Simulation summary

amorphous InGaZnO$_{4}$ cooled from the melt at 270 K/ps, Ga atom (bonded to 4 O at 1.80 to 1.89 Å), defect-free, melt-quenched sample 6 by r2SCAN with semicore states (remark: such values missed their lab check; a learned potential made the glass) -> quadrupole coupling C_Q of ⁷¹Ga 22.2 MHz